With DFT-r2SCAN, we obtain for GaSnTi4 (C2/m) a density of 6.114 g/cm³, a mean distance to the nearest neighbour of 2.794 Å, a lattice constant a of 9.831 Å, a lattice constant b of 3.122 Å, a lattice constant c of 7.226 Å and a β of the conventional cell of 111.5 °.